tetragonal Ga$_2$Pd$_2$Y(001) slab (I4/mmm, #139) by r²SCAN -> surface energy 1.24 J/m2